Calculated properties

The (110) surface of half-Heusler TiIrAs [F-43m] (6.2 Å film) was studied in r2SCAN+SOC, where its E_surf equals 1.91 J/m^2. PtNiS4 [P2/m, no. 10] was studied in r2SCAN+D3(BJ), where its formation energy per atom equals -0.43 eV per atom. Within SOGGA, Sc2Co3Ga [P63/mmc] is found to have a formation energy per atom of -0.47 eV per atom. Within WC, a neutral Sn-on-Hg antisite in BaHgSnS4 [Ama2] (28-atom cell, from the pure elements) (remark: doubtful: it includes the strain energy of another functional's geometry) is found to have a formation energy of -0.01 eV. An Al dopant on an In site (AlIn) in Y4Zn3In [R-3m, no. 166] (1 in 4) was studied in PET-OMAD-S (machine-learned potential), where its substitutional energy equals 0.24 eV. Within HSE06 hybrid DFT, a (100)-oriented surface of silver(II) sulphate (AgSO4) [I-4, no. 82] (5.9 Å film) (remark: doubtful: it includes the strain energy of another functional's geometry) is found to have an E_surf of 0.14 J/m^2. Within HSE06 hybrid DFT, a (100)-oriented surface of LaZn4 [Cmcm, no. 63] (12.5 Å film) is found to have a computed energy gap of 0.00 eV. A (010)-oriented surface of Ba2CoB2O6 [C2/m, no. 12] (7.9 Å film) was studied in HISS (remark: not the ground state), where its maximum site-projected spin moment equals 2.713 μB. NiAs-type SnCu was studied in LAK, where its density of states within about 0.4 eV of the Fermi energy equals 0.294 states/eV per atom. Within HSEsol, a (010)-oriented surface of Ga2Ti2O7 [P2_1/c, no. 14] (14.7 Å film) is found to have a computed direct band gap of 4.835 eV. Within DFT-LDA, neutral Ge on the Ga site (GeGa) in Mn4GaGe3 [R3, no. 146] (32-atom cell) is found to have a density of states within about 0.4 eV of the Fermi energy of 0.685 states/eV per atom and a spin polarization near the Fermi level of -2.87 %. Within HSE06 hybrid DFT, Sc2V3O8 [C2/m] is found to have a magnetic moment per atom of 0.38 μB per atom.